Computed values

At the r2SCAN+rVV10 level, Cl on the Te site (Cl_Te) in α-germanium monotelluride (R3m) shows a nearest-neighbour Cl–Ge distance, charge state +1 of 2.57 angstrom and a distance of the Cl atom from the lattice site, charge +1 of 0.36 angstrom.